Relaxed structures from a DFT study of these cases:
- N on O's site with added H near the interface of amorphous SiO2 on amorphous InGaZnO4
- N on O's site near the interface of amorphous SiO2 on amorphous InGaZnO4

They can include metastable forms and reference structures, such as a clean host or a free molecule. Learned potentials proposed many of the starting structures, and made any amorphous part.

A periodic cell (Ga20In20NO149Si35Zn20, charge +5), relaxed in r2SCAN:
245
Lattice="11 0 0 0 11 0 0 0 26.3236" pbc="T T T"
O 6.85 4.477 0.038
O 4.647 10.204 0.021
O 7.488 9.846 0.136
Si 9.155 10.07 0.16
O 1.473 7.401 0.427
O 6.636 1.825 0.455
Zn 8.814 2.132 0.539
O 4.595 3.679 0.527
Zn 0.377 5.699 0.508
O 2.184 2.388 0.635
Ga 6.173 0.076 0.699
O 1.936 10.248 0.672
In 5.298 5.722 0.821
O 9.463 0.438 0.902
O 9.444 6 0.921
O 9.838 8.901 1.118
O 6.298 7.571 1.288
Ga 0.681 8.681 1.576
In 8.357 7.468 1.732
Zn 3.041 3.729 1.878
In 1.908 0.876 2.024
O 9.071 3.284 2.127
O 1.091 4.611 2.086
Zn 5.157 8.838 2.489
O 6.042 10.641 2.49
O 3.279 8.188 2.59
O 4.436 5.223 2.687
Ga 10.742 3.512 2.81
O 0.216 7.384 2.995
O 0.819 9.969 3.03
O 0.377 1.821 3.051
Zn 7.918 2.34 3.232
O 3.36 10.92 3.209
O 3.137 2.534 3.448
O 6.081 2.626 3.435
O 8.161 8.451 3.556
Zn 1.018 5.772 3.679
Zn 3.96 6.791 3.742
Ga 2.497 9.409 3.688
Ga 5.657 4.363 3.807
Zn 7.488 10.231 3.784
O 7.118 5.48 3.94
In 4.894 1.015 3.974
In 10.63 0.342 4.264
O 8.565 0.865 4.305
O 10.585 4.363 4.549
In 10.025 8.046 4.543
O 5.288 8.067 4.458
O 2.541 6.082 4.875
Zn 6.978 7.298 4.944
Ga 2.421 2.213 5.098
O 6.2 10.771 5.247
In 8.629 4.825 5.255
O 4.872 4.415 5.497
O 2.548 9.074 5.508
O 10.062 9.835 5.527
O 1.18 0.927 5.556
O 8.721 6.866 5.762
O 3.88 1.313 5.883
O 7.538 3.173 5.952
O 0.235 7.184 6.102
Ga 2.01 7.433 6.124
Zn 5.11 9.241 6.057
In 7.533 1.06 6.233
O 2.024 3.621 6.269
Ga 3.317 4.98 6.351
Zn 0.172 3.967 6.67
Ga 5.864 3.651 6.887
In 2.168 10.699 6.927
O 6.386 8.089 7.099
O 9.532 4.898 7.345
O 2.972 6.525 7.383
Ga 9.982 6.756 7.432
Zn 10.3 9.623 7.387
O 6.044 1.889 7.596
N 10.163 2.245 7.64
O 4.227 10.11 7.608
Ga 4.472 0.962 7.708
O 8.342 10.744 7.688
O 6.665 5.113 7.769
O 10.711 1.2 7.922
O 4.116 4.032 7.941
Ga 7.597 9.038 8.069
O 1.048 9.495 8.164
O 9.23 8.222 8.266
O 2.691 1.303 8.354
O 9.096 2.452 8.37
Ga 2.547 3.136 8.543
Zn 5.793 6.784 8.456
Ga 8.085 4.258 8.606
O 0.836 3.754 8.69
O 0.328 6.493 8.815
Zn 9.087 0.598 9.324
In 2.309 6.948 9.389
O 4.327 7.657 9.473
O 4.884 0.661 9.725
Ga 10.862 4.952 9.694
O 6.82 3.34 9.812
Zn 4.997 4.329 9.822
O 6.896 9.198 9.777
In 4.752 9.581 9.863
O 9.009 5.044 10.001
Zn 0.978 9.63 10.096
Ga 6.332 1.599 10.183
O 3.351 3.087 10.298
O 6.239 6.1 10.472
O 3.48 5.621 10.591
O 10.287 10.58 10.571
O 7.832 0.723 10.782
O 2.83 10.113 10.83
In 3.001 1.147 10.895
O 1.421 8.004 11.084
In 8.402 9.512 11.223
Ga 7.909 5.917 11.278
O 9.825 2.611 11.415
O 0.631 5.067 11.355
Ga 4.747 6.757 11.403
Zn 2.46 4.269 11.549
O 8.897 7.404 11.73
Ga 10.616 0.999 11.884
O 1.28 1.74 11.95
O 5.876 2.17 11.97
In 7.926 2.754 12.102
O 4.814 8.532 12.059
In 0.255 6.923 12.444
O 7.508 4.72 12.635
Zn 10.782 3.881 12.656
In 2.74 9.007 12.816
O 3.626 1.172 12.939
O 4.539 5.747 13.086
O 7.637 9.479 13.132
Si 5.165 1.506 13.328
O 9.885 10.997 13.25
O 2.213 6.934 13.447
O 2.396 4.222 13.479
O 5.907 0.109 13.645
O 10.203 5.542 13.632
Ga 5.768 9.144 13.648
Zn 8.58 7.851 13.734
O 10.484 8.435 13.67
O 1.371 10.31 13.71
Si 3.094 5.651 13.945
In 1.973 2.016 14.028
O 8.273 2.069 14.098
O 10.886 2.644 14.122
In 5.961 4.482 14.081
Si 10.848 9.954 14.106
Zn 7.835 0.167 14.177
O 5.241 2.646 14.43
O 6.585 7.603 14.422
O 4.066 9.194 14.545
Si 9.534 2.585 15.035
Si 9.811 5.501 15.217
O 9.136 4.071 15.522
O 3.516 5.636 15.49
O 8.707 6.713 15.459
O 10.34 10.111 15.64
O 6.5 5.284 15.793
Si 7.046 6.765 15.757
O 2.167 2.046 15.985
O 0.12 5.719 16.098
Si 4.039 9.682 16.133
O 5.405 10.548 16.24
O 9.779 1.599 16.27
O 7.901 10.845 16.358
O 2.739 10.54 16.508
Si 9.523 0.054 16.672
O 4.415 3.702 17.001
Si 3.63 5.098 17.041
O 6.67 7.536 17.102
O 4.195 8.447 17.137
Si 6.499 0.179 17.234
Si 2.462 1.019 17.179
O 6.286 1.772 17.352
O 2.123 4.954 17.614
Si 0.614 5.54 17.636
Si 5.256 7.514 17.933
O 3.783 1.418 18.045
Si 4.963 2.528 17.957
O 4.521 6.083 17.967
O 1.212 0.961 18.191
O 9.89 10.771 18.191
O 0.607 7.029 18.263
O 10.583 4.574 18.432
O 6.488 10.492 18.685
Si 10.879 0.752 19.067
O 10.009 2.107 19.262
O 5.383 3.132 19.398
O 5.715 8.07 19.379
O 2.622 8.118 19.628
Si 10.312 3.621 19.722
Si 1.164 7.41 19.725
Si 5.876 9.609 19.906
O 3.125 4.05 20.325
O 4.361 9.991 20.347
O 0.243 0.076 20.471
O 0.168 8.432 20.482
O 0.65 3.51 20.606
Si 4.694 3.897 20.634
O 1.317 6.038 20.559
O 9.121 4.223 20.682
O 5.252 5.407 20.863
Si 3.332 8.864 20.89
Si 1.771 4.567 21.015
O 6.779 9.782 21.22
Si 0.595 9.758 21.326
O 2.168 9.633 21.708
O 4.038 7.7 21.798
O 4.905 3.066 22.009
Si 4.992 6.429 22.085
Si 8.798 4.024 22.252
O 7.492 3.12 22.479
O 6.458 6.974 22.485
O 1.929 4.619 22.617
O 10.802 9.829 22.716
Si 6.731 10.409 22.727
O 6.052 0.874 22.755
Si 6.08 2.462 22.927
O 10.121 3.419 22.96
O 8.522 5.431 23.141
O 8.87 8.08 23.068
O 8.292 10.657 23.119
O 4.35 5.557 23.337
Si 7.804 6.914 23.323
Si 9.422 9.57 23.455
Si 2.912 4.952 23.824
O 5.996 9.444 23.777
O 5.791 2.843 24.495
Si 10.523 3.338 24.52
O 2.965 3.567 24.7
O 2.261 6.173 24.703
O 0.683 2.25 24.786
O 7.44 6.911 24.941
O 2.908 0.782 25.045
O 2.788 8.947 24.96
O 9.746 9.72 25.039
O 10.824 4.812 25.178
Si 2.219 2.257 25.324
O 9.073 3.033 25.251
In 8.648 5.16 25.534
In 5.967 8.438 25.501
Si 2.673 7.446 25.597
Si 3.055 10.334 25.788
Si 5.915 3.139 26.062
O 4.239 7.158 26.051

A periodic cell (Ga20In20NO149Si35Zn20, charge +4, net moment 1 μB), relaxed in r2SCAN:
245
Lattice="11 0 0 0 11 0 0 0 26.3236" pbc="T T T"
O 6.85 4.513 0.039
O 4.68 10.25 0.035
O 7.505 9.884 0.135
Si 9.176 10.091 0.142
O 6.633 1.859 0.439
O 4.589 3.73 0.515
Zn 0.374 5.733 0.546
O 1.474 7.447 0.461
Zn 8.772 2.18 0.609
Ga 6.204 0.115 0.725
O 2.192 2.429 0.661
O 1.992 10.323 0.731
O 9.511 0.491 0.788
In 5.315 5.761 0.84
O 9.441 6.043 0.935
O 9.848 8.956 1.15
O 6.328 7.609 1.304
Ga 0.684 8.71 1.641
In 8.388 7.509 1.793
Zn 3.038 3.793 1.887
In 1.975 0.938 2.102
O 1.071 4.639 2.108
O 9.037 3.288 2.198
Zn 5.171 8.877 2.516
O 6.094 10.668 2.515
O 3.283 8.238 2.607
O 4.436 5.263 2.689
Ga 10.729 3.518 2.829
O 0.171 7.402 3.021
O 0.369 1.829 3.067
O 0.854 9.996 3.068
O 6.061 2.689 3.292
O 3.426 10.95 3.304
Zn 7.924 2.402 3.418
O 3.12 2.553 3.418
O 8.178 8.492 3.611
Zn 0.948 5.774 3.739
Zn 3.939 6.821 3.748
Ga 2.524 9.449 3.738
Ga 5.669 4.399 3.807
Zn 7.522 10.275 3.85
O 7.129 5.523 3.94
In 4.992 1.061 3.988
In 10.691 0.379 4.344
O 8.621 0.87 4.377
O 5.293 8.098 4.45
O 10.555 4.373 4.546
In 10.03 8.079 4.61
O 2.527 6.093 4.868
Zn 6.97 7.306 4.969
Ga 2.529 2.254 5.123
In 8.614 4.836 5.289
O 6.253 10.823 5.315
O 1.374 0.882 5.518
O 4.872 4.508 5.491
O 2.531 9.065 5.544
O 10.217 9.846 5.605
O 7.4 3.141 5.758
O 8.71 6.882 5.798
O 4.134 1.64 5.883
Zn 5.125 9.26 6.041
O 0.23 7.123 6.105
Ga 1.992 7.424 6.132
O 2.007 3.631 6.271
Ga 3.295 4.991 6.345
In 7.646 1.091 6.355
Zn 0.125 3.794 6.733
Ga 5.814 3.604 6.848
In 2.083 10.641 7.011
O 6.353 8.037 7.086
N 10.053 2.073 7.279
O 9.534 4.864 7.327
O 2.962 6.519 7.388
Ga 9.99 6.725 7.451
Zn 10.232 9.684 7.502
O 4.197 10.131 7.537
Ga 4.484 0.967 7.652
O 6.096 1.877 7.749
O 8.337 10.65 7.73
O 6.684 5.014 7.765
O 10.687 1.125 7.867
O 4.115 4.017 7.935
O 8.88 2.37 8.13
Ga 7.578 8.969 8.062
O 1.026 9.39 8.224
O 2.709 1.295 8.285
O 9.214 8.165 8.309
Zn 5.799 6.715 8.441
Ga 2.54 3.114 8.526
Ga 8.119 4.136 8.582
O 0.826 3.686 8.706
O 0.326 6.449 8.832
Zn 9.207 0.738 9.303
In 2.294 6.935 9.385
O 4.316 7.632 9.46
O 4.846 0.614 9.715
Ga 10.865 4.894 9.684
Zn 5.001 4.296 9.817
O 6.848 9.113 9.76
O 6.843 3.337 9.895
In 4.732 9.554 9.851
Ga 6.341 1.559 10.002
O 9.016 4.984 9.979
Zn 0.967 9.612 10.145
O 3.346 3.061 10.285
O 6.232 6.077 10.447
O 3.473 5.601 10.589
O 10.295 10.573 10.592
O 7.828 0.692 10.659
O 2.816 10.098 10.84
In 3.029 1.13 10.919
O 1.425 7.975 11.102
In 8.392 9.507 11.122
Ga 7.919 5.893 11.223
O 9.808 2.558 11.394
O 0.619 5.033 11.358
Ga 4.743 6.743 11.379
Zn 2.445 4.246 11.533
O 8.902 7.381 11.69
Ga 10.625 0.975 11.908
O 5.858 2.06 11.908
O 1.289 1.723 11.961
In 7.869 2.73 11.98
O 4.802 8.516 12.05
In 0.243 6.896 12.437
Zn 10.716 3.859 12.621
O 7.531 4.702 12.596
In 2.736 8.973 12.815
O 3.624 1.133 12.966
O 7.628 9.483 13.034
O 4.559 5.751 13.084
Si 5.175 1.48 13.302
O 9.895 10.993 13.293
O 2.209 6.905 13.447
O 2.434 4.2 13.47
O 10.194 5.522 13.627
Ga 5.768 9.153 13.618
O 5.911 0.092 13.69
Zn 8.558 7.851 13.673
O 10.461 8.408 13.671
O 1.365 10.256 13.718
Si 3.113 5.637 13.935
In 1.981 2.047 14.02
O 8.264 2.076 14.023
In 6.004 4.468 14.038
Zn 7.863 0.164 14.092
O 10.881 2.652 14.106
Si 10.844 9.917 14.122
O 5.257 2.646 14.38
O 6.615 7.648 14.419
O 4.067 9.178 14.54
Si 9.509 2.573 14.987
Si 9.794 5.481 15.207
O 9.106 4.053 15.502
O 3.506 5.634 15.489
O 8.703 6.7 15.45
Si 7.048 6.775 15.742
O 10.339 10.072 15.659
O 6.468 5.307 15.757
O 2.158 2.032 15.979
O 0.102 5.681 16.099
Si 4.03 9.668 16.124
O 9.754 1.579 16.218
O 5.382 10.544 16.257
O 7.886 10.828 16.347
O 2.728 10.522 16.509
Si 9.504 0.042 16.652
O 4.411 3.693 16.991
Si 3.63 5.093 17.032
O 6.67 7.528 17.098
O 4.188 8.429 17.127
Si 6.494 0.172 17.226
Si 2.454 1.004 17.169
O 6.279 1.766 17.352
O 2.123 4.947 17.612
Si 0.611 5.527 17.631
Si 5.255 7.506 17.925
O 3.771 1.41 18.04
Si 4.952 2.519 17.951
O 4.524 6.072 17.965
O 1.203 0.951 18.184
O 0.606 7.025 18.242
O 9.866 10.788 18.18
O 10.588 4.575 18.454
O 6.493 10.493 18.683
Si 10.866 0.752 19.056
O 10.013 2.114 19.265
O 5.362 3.128 19.393
O 5.712 8.071 19.371
O 2.616 8.12 19.608
Si 10.312 3.623 19.743
Si 1.161 7.408 19.704
Si 5.872 9.612 19.9
O 4.353 9.992 20.33
O 3.11 4.032 20.354
O 0.225 0.07 20.459
O 1.317 6.037 20.537
O 0.161 8.428 20.461
O 0.641 3.514 20.641
Si 4.684 3.889 20.64
O 9.12 4.218 20.703
O 5.231 5.403 20.859
Si 3.324 8.865 20.872
Si 1.763 4.577 21.035
O 6.764 9.796 21.221
Si 0.583 9.752 21.312
O 2.158 9.634 21.687
O 4.029 7.703 21.78
O 4.915 3.056 22.007
Si 4.98 6.431 22.08
Si 8.798 4.021 22.276
O 7.499 3.103 22.488
O 6.451 6.969 22.462
O 1.912 4.679 22.634
O 10.794 9.815 22.702
Si 6.728 10.406 22.737
O 6.053 0.872 22.791
Si 6.082 2.463 22.944
O 10.118 3.43 22.998
O 8.861 8.066 23.023
O 8.505 5.429 23.147
O 8.293 10.644 23.121
O 4.34 5.574 23.338
Si 7.788 6.915 23.315
Si 9.417 9.544 23.446
Si 2.897 4.997 23.848
O 6.001 9.421 23.771
O 5.783 2.881 24.495
Si 10.521 3.366 24.564
O 2.946 3.61 24.713
O 2.271 6.232 24.724
O 0.684 2.279 24.816
O 7.434 6.932 24.93
O 2.792 9.002 25.005
O 9.738 9.643 25.03
O 2.929 0.83 25.065
O 10.833 4.85 25.197
O 9.076 3.076 25.303
Si 2.22 2.295 25.356
In 5.987 8.475 25.534
In 8.651 5.2 25.554
Si 2.679 7.498 25.636
Si 3.079 10.39 25.83
Si 5.91 3.177 26.066
O 4.247 7.203 26.081

A periodic cell (Ga20In20NO149Si35Zn20, charge +5), relaxed in HSE06:
245
Lattice="11 0 0 0 11 0 0 0 26.3236" pbc="T T T"
O 6.828 4.484 0.021
O 7.489 9.877 0.135
Si 9.16 10.043 0.113
O 1.483 7.38 0.434
O 6.624 1.823 0.459
Zn 8.811 2.093 0.483
O 4.589 3.671 0.535
Zn 0.366 5.678 0.484
O 2.18 2.347 0.608
O 1.91 10.186 0.6
Ga 6.136 0.074 0.68
O 9.572 0.427 0.76
In 5.29 5.715 0.822
O 9.425 5.996 0.905
O 9.819 8.893 1.107
O 6.319 7.565 1.255
Ga 0.649 8.631 1.577
In 8.363 7.464 1.73
In 1.724 0.793 1.876
Zn 3.029 3.667 1.89
O 9.08 3.219 2.083
O 1.077 4.595 2.066
Zn 5.192 8.81 2.488
O 5.986 10.648 2.472
O 3.293 8.259 2.604
O 4.462 5.269 2.686
Ga 10.726 3.508 2.787
O 0.177 7.375 2.998
O 0.784 9.968 2.987
O 0.406 1.831 3.057
O 3.223 0.075 3.166
Zn 7.894 2.347 3.203
O 6.08 2.633 3.509
O 8.146 8.459 3.539
O 3.244 2.711 3.577
Zn 0.993 5.754 3.672
Zn 3.93 6.822 3.737
Ga 2.495 9.496 3.658
Ga 5.617 4.37 3.83
Zn 7.446 10.246 3.771
In 4.821 1.057 3.957
O 7.117 5.447 3.96
In 10.618 0.367 4.273
O 8.554 0.872 4.285
O 10.559 4.373 4.498
O 5.295 8.072 4.457
In 10 8.057 4.539
O 2.513 6.117 4.871
Zn 6.974 7.268 4.926
Ga 2.38 2.24 5.097
O 6.159 10.82 5.211
In 8.643 4.823 5.257
O 4.879 4.492 5.535
O 2.528 9.131 5.474
O 10.044 9.848 5.496
O 1.11 0.99 5.585
O 8.731 6.857 5.747
O 3.778 1.227 5.885
O 7.57 3.203 6.013
O 0.227 7.279 6.124
Ga 2.006 7.485 6.099
Zn 5.133 9.267 6.054
In 7.496 1.091 6.202
O 2.01 3.656 6.273
Ga 3.294 5.012 6.36
Zn 0.187 3.965 6.758
Ga 5.865 3.699 6.901
In 2.181 10.756 6.899
O 6.401 8.117 7.101
Zn 10.359 9.594 7.338
O 9.548 4.917 7.351
O 2.946 6.571 7.37
Ga 9.987 6.77 7.431
O 5.989 1.922 7.521
O 4.239 10.122 7.621
Ga 4.458 0.975 7.714
N 10.156 2.264 7.704
O 8.295 10.79 7.664
O 6.671 5.134 7.803
O 10.691 1.218 7.967
O 4.096 4.074 7.959
Ga 7.61 9.078 8.054
O 9.239 8.255 8.232
O 1.081 9.558 8.155
O 2.699 1.331 8.371
O 9.104 2.47 8.406
Zn 5.814 6.821 8.465
Ga 2.566 3.155 8.589
Ga 8.087 4.258 8.613
O 0.864 3.786 8.74
O 0.332 6.512 8.82
Zn 9.079 0.565 9.316
In 2.319 6.956 9.387
O 4.332 7.67 9.485
O 4.901 0.675 9.726
Ga 10.865 4.985 9.715
O 6.808 3.322 9.784
Zn 5.011 4.339 9.827
O 6.9 9.214 9.762
In 4.745 9.6 9.822
O 9.011 5.043 10.005
Zn 0.989 9.636 10.095
Ga 6.345 1.596 10.217
O 3.368 3.09 10.334
O 6.232 6.095 10.487
O 3.475 5.644 10.596
O 10.277 10.564 10.589
O 7.846 0.719 10.788
O 2.855 10.126 10.841
In 3.021 1.153 10.928
O 1.434 8.004 11.087
In 8.384 9.501 11.224
Ga 7.906 5.909 11.28
O 0.626 5.084 11.378
Ga 4.746 6.77 11.404
O 9.832 2.597 11.458
Zn 2.463 4.295 11.556
O 8.861 7.408 11.73
Ga 10.624 0.98 11.896
O 1.293 1.707 11.976
O 5.911 2.16 11.993
In 7.947 2.732 12.144
O 4.816 8.527 12.081
In 0.295 6.927 12.477
O 7.513 4.698 12.626
Zn 10.773 3.888 12.673
In 2.766 9.005 12.821
O 3.646 1.216 12.961
O 4.552 5.747 13.094
O 7.637 9.491 13.129
O 9.916 10.993 13.278
Si 5.188 1.516 13.352
O 2.414 4.231 13.488
O 2.239 6.936 13.459
O 10.212 5.551 13.648
O 5.912 0.116 13.675
Zn 8.58 7.85 13.734
O 10.478 8.425 13.669
Ga 5.78 9.146 13.658
O 1.386 10.254 13.724
In 1.99 2.054 14.038
Si 3.115 5.653 13.957
O 8.309 2.057 14.119
O 10.913 2.661 14.148
In 5.98 4.5 14.077
Si 10.862 9.933 14.119
Zn 7.845 0.16 14.205
O 5.29 2.665 14.436
O 6.616 7.625 14.454
O 4.088 9.199 14.556
Si 9.563 2.577 15.055
Si 9.823 5.495 15.232
O 9.157 4.062 15.536
O 3.528 5.628 15.501
O 8.724 6.705 15.477
O 10.342 10.087 15.65
O 6.515 5.292 15.784
Si 7.071 6.765 15.775
O 2.188 2.005 15.984
O 0.133 5.712 16.108
Si 4.062 9.671 16.145
O 9.809 1.58 16.276
O 5.422 10.542 16.265
O 7.915 10.85 16.381
O 2.761 10.514 16.535
Si 9.539 0.04 16.681
O 4.417 3.695 17.02
Si 3.641 5.095 17.051
O 6.7 7.514 17.13
O 4.229 8.427 17.131
Si 2.478 0.995 17.186
Si 6.512 0.177 17.255
O 6.291 1.767 17.375
O 2.134 4.959 17.62
Si 0.622 5.533 17.643
Si 5.279 7.5 17.94
Si 4.963 2.518 17.969
O 4.536 6.076 17.972
O 3.791 1.406 18.052
O 1.229 0.941 18.198
O 9.91 10.756 18.197
O 0.603 7.019 18.272
O 10.593 4.563 18.433
O 6.501 10.488 18.701
Si 10.896 0.737 19.069
O 10.03 2.092 19.255
O 5.371 3.114 19.413
O 5.724 8.065 19.384
O 2.617 8.119 19.623
Si 10.31 3.608 19.716
Si 1.168 7.402 19.727
Si 5.881 9.602 19.911
O 4.365 9.977 20.348
O 3.111 4.014 20.359
O 0.253 0.065 20.475
O 0.173 8.421 20.486
O 0.633 3.515 20.617
Si 4.681 3.869 20.65
O 1.337 6.032 20.557
O 9.1 4.193 20.658
O 5.231 5.381 20.863
Si 3.332 8.854 20.884
Si 1.76 4.559 21.026
O 6.779 9.778 21.224
Si 0.603 9.745 21.325
O 2.174 9.625 21.706
O 4.029 7.684 21.785
O 4.905 3.038 22.019
Si 4.972 6.41 22.075
Si 8.784 4.003 22.229
O 7.486 3.096 22.472
O 6.436 6.948 22.477
O 1.901 4.624 22.628
O 10.807 9.805 22.712
Si 6.743 10.395 22.729
O 6.062 0.855 22.78
Si 6.081 2.442 22.936
O 10.108 3.405 22.936
O 8.857 8.05 22.98
O 8.507 5.41 23.104
O 8.306 10.633 23.106
O 4.325 5.544 23.324
Si 7.799 6.892 23.281
Si 9.416 9.52 23.416
Si 2.901 4.931 23.824
O 6.023 9.422 23.777
O 5.791 2.829 24.5
Si 10.503 3.347 24.494
O 2.963 3.535 24.679
O 2.27 6.131 24.739
O 0.662 2.262 24.778
O 7.461 6.906 24.902
O 2.794 8.905 24.925
O 2.865 0.751 25.006
O 9.707 9.591 25.006
O 10.795 4.821 25.146
O 9.056 3.052 25.226
Si 2.202 2.235 25.293
In 8.631 5.162 25.521
In 5.988 8.42 25.491
Si 2.681 7.423 25.602
Si 3.046 10.302 25.737
Si 5.905 3.138 26.064
O 4.248 7.151 26.053
O 4.632 10.204 26.293

A periodic cell (Ga20In20NO149Si35Zn20, charge +4, net moment 1 μB), relaxed in HSE06:
245
Lattice="11 0 0 0 11 0 0 0 26.3236" pbc="T T T"
O 6.837 4.527 0.026
O 4.676 10.267 -0.003
O 7.495 9.888 0.121
Si 9.166 10.084 0.105
O 6.614 1.869 0.436
O 4.584 3.747 0.5
Zn 0.356 5.739 0.53
O 1.472 7.459 0.466
Zn 8.77 2.176 0.562
O 2.193 2.421 0.637
Ga 6.19 0.118 0.705
O 9.517 0.492 0.705
O 2.003 10.34 0.719
In 5.306 5.766 0.833
O 9.418 6.063 0.908
O 9.835 8.971 1.137
O 6.332 7.604 1.279
Ga 0.66 8.701 1.645
In 8.382 7.53 1.763
Zn 3.03 3.782 1.872
In 1.968 0.94 2.079
O 1.054 4.633 2.09
O 9.043 3.256 2.17
Zn 5.175 8.867 2.512
O 6.082 10.666 2.494
O 3.291 8.24 2.62
O 4.458 5.265 2.687
Ga 10.724 3.504 2.811
O 0.363 1.812 3.049
O 0.151 7.399 3.021
O 0.852 9.985 3.054
O 6.052 2.673 3.335
O 3.405 10.961 3.29
Zn 7.917 2.395 3.389
O 3.096 2.551 3.406
O 8.176 8.484 3.586
Zn 0.936 5.764 3.727
Ga 2.521 9.455 3.731
Ga 5.661 4.388 3.82
Zn 3.936 6.816 3.75
Zn 7.515 10.274 3.831
In 4.97 1.048 3.981
O 7.129 5.487 3.964
In 10.685 0.37 4.326
O 8.617 0.87 4.366
O 5.3 8.09 4.45
O 10.537 4.375 4.51
In 10.015 8.067 4.603
O 2.519 6.095 4.868
Zn 6.976 7.284 4.935
Ga 2.498 2.243 5.105
In 8.633 4.832 5.292
O 6.246 10.827 5.292
O 1.338 0.879 5.519
O 4.859 4.49 5.503
O 2.526 9.07 5.539
O 10.177 9.843 5.564
O 7.429 3.157 5.782
O 8.713 6.871 5.783
O 4.077 1.576 5.854
Zn 5.145 9.261 6.042
O 0.227 7.155 6.111
Ga 1.993 7.426 6.123
O 1.987 3.634 6.235
In 7.622 1.095 6.327
Ga 3.276 4.977 6.352
Ga 5.83 3.62 6.849
Zn 0.129 3.784 6.773
In 2.095 10.658 6.999
O 6.359 8.054 7.104
N 10.02 2.116 7.346
O 9.536 4.884 7.34
O 2.94 6.512 7.388
Ga 9.995 6.739 7.45
Zn 10.236 9.705 7.462
O 4.203 10.143 7.543
Ga 4.479 0.984 7.635
O 6.076 1.893 7.689
O 8.319 10.674 7.709
O 6.67 5.009 7.801
O 10.652 1.145 7.897
O 4.093 4.012 7.941
Ga 7.584 8.995 8.062
O 8.892 2.389 8.156
O 1.016 9.449 8.217
O 2.716 1.301 8.273
O 9.218 8.19 8.28
Zn 5.811 6.739 8.455
Ga 2.547 3.103 8.565
Ga 8.117 4.139 8.595
O 0.855 3.726 8.724
O 0.327 6.469 8.845
Zn 9.209 0.713 9.309
In 2.302 6.915 9.392
O 4.306 7.642 9.473
O 4.851 0.625 9.717
Ga 10.865 4.918 9.695
Zn 5.011 4.287 9.805
O 6.842 9.139 9.755
In 4.716 9.569 9.806
O 6.836 3.311 9.894
O 9.017 4.976 9.993
Ga 6.342 1.541 10.07
Zn 0.966 9.6 10.145
O 3.343 3.042 10.313
O 6.234 6.086 10.453
O 3.489 5.597 10.587
O 10.285 10.55 10.626
O 7.842 0.682 10.675
O 2.832 10.1 10.85
In 3.043 1.121 10.965
O 1.44 7.962 11.108
In 8.373 9.501 11.133
Ga 7.917 5.894 11.226
O 9.817 2.539 11.431
O 0.621 5.041 11.369
Ga 4.748 6.749 11.38
Zn 2.453 4.259 11.538
O 8.874 7.388 11.691
Ga 10.629 0.951 11.932
O 5.89 2.045 11.938
O 1.297 1.683 11.999
In 7.888 2.73 12.005
O 4.802 8.503 12.075
In 0.275 6.895 12.467
Zn 10.72 3.859 12.632
O 7.524 4.693 12.588
In 2.757 8.962 12.823
O 3.644 1.173 12.995
O 7.626 9.491 13.04
O 4.568 5.744 13.089
Si 5.199 1.484 13.334
O 9.921 10.984 13.333
O 2.45 4.204 13.476
O 2.23 6.9 13.456
O 10.202 5.524 13.637
Ga 5.777 9.149 13.631
O 5.917 0.093 13.718
Zn 8.559 7.851 13.677
O 10.459 8.393 13.678
O 1.377 10.198 13.737
Si 3.131 5.634 13.944
In 1.992 2.074 14.038
O 8.296 2.07 14.03
In 6.017 4.485 14.042
Zn 7.873 0.161 14.119
O 10.905 2.666 14.127
Si 10.857 9.892 14.145
O 5.308 2.66 14.391
O 6.64 7.661 14.45
O 4.085 9.184 14.553
Si 9.533 2.567 14.998
Si 9.806 5.473 15.217
O 9.126 4.044 15.512
O 3.52 5.625 15.495
O 8.719 6.689 15.464
O 10.341 10.045 15.68
O 6.484 5.312 15.754
Si 7.072 6.773 15.76
O 2.174 1.997 15.986
O 0.114 5.678 16.104
Si 4.051 9.663 16.137
O 9.778 1.56 16.216
O 5.394 10.548 16.278
O 7.896 10.838 16.367
O 2.747 10.502 16.537
Si 9.517 0.031 16.664
O 4.407 3.69 17.008
Si 3.64 5.095 17.041
O 6.7 7.509 17.124
O 4.223 8.416 17.122
Si 6.504 0.177 17.244
Si 2.466 0.985 17.184
O 6.28 1.767 17.375
O 2.132 4.964 17.616
Si 0.618 5.533 17.636
Si 5.278 7.498 17.932
Si 4.949 2.516 17.965
O 4.539 6.071 17.967
O 3.776 1.405 18.051
O 1.216 0.934 18.196
O 0.601 7.031 18.241
O 9.877 10.787 18.191
O 10.597 4.579 18.454
O 6.505 10.493 18.695
Si 10.877 0.75 19.062
O 10.033 2.116 19.259
O 5.348 3.126 19.406
O 5.722 8.074 19.375
O 2.609 8.134 19.6
Si 10.311 3.627 19.738
Si 1.16 7.416 19.699
Si 5.876 9.612 19.903
O 4.356 9.989 20.326
O 3.096 4.018 20.385
O 0.225 0.072 20.468
O 1.328 6.045 20.523
O 0.164 8.432 20.459
O 0.627 3.532 20.65
Si 4.671 3.879 20.653
O 9.104 4.209 20.682
O 5.212 5.394 20.861
Si 3.322 8.869 20.863
Si 1.752 4.588 21.044
O 6.763 9.804 21.22
Si 0.587 9.752 21.311
O 2.161 9.638 21.681
O 4.018 7.702 21.765
O 4.916 3.045 22.012
Si 4.962 6.43 22.071
Si 8.787 4.021 22.256
O 7.496 3.098 22.475
O 6.431 6.964 22.451
O 1.884 4.714 22.64
O 10.799 9.8 22.701
Si 6.737 10.407 22.735
O 6.063 0.87 22.805
Si 6.086 2.46 22.944
O 10.108 3.439 22.977
O 8.849 8.057 22.975
O 8.488 5.429 23.115
O 8.304 10.637 23.106
O 4.316 5.583 23.328
Si 7.777 6.911 23.284
Si 9.412 9.522 23.42
Si 2.88 5.008 23.848
O 6.019 9.418 23.766
O 5.79 2.886 24.491
Si 10.507 3.39 24.54
O 2.933 3.612 24.694
O 2.271 6.232 24.746
O 0.666 2.304 24.808
O 7.435 6.935 24.898
O 2.903 0.832 25.033
O 2.784 9.005 25.001
O 9.71 9.584 25.008
O 10.809 4.872 25.172
Si 2.204 2.297 25.334
O 9.063 3.108 25.277
In 8.636 5.215 25.537
In 5.986 8.473 25.517
Si 2.676 7.509 25.642
Si 3.072 10.402 25.81
Si 5.904 3.189 26.058
O 4.245 7.214 26.081
